Computed values

a-Al2O3 (7.2 OH/nm²), reaction O-H* + MoOCl4 → O-MoOCl3* + HCl at a full inhibitor layer of acetic acid (bound by AcOH + OH* → C2H3O2* + H2O; 5.4 per nm²), less one molecule per cell,, supercell area of 1.11 nm² / HSE06-D3(BJ)//r²SCAN+rVV10 (remark: not checked against measurements; a surface atom is drawn up, over an unknown barrier; an unconfirmed saddle; one patch of a glass that a learned potential made; the reference layer relaxed to a lower form; the slab has a lower form) / TS energy relative to separated reactants 0.78 eV / E_TS − E_IS, with the adsorbed state as initial state (IS) 1.81 eV / ΔE_TS, inhibited minus uninhibited surface, each at its best site 2.16 eV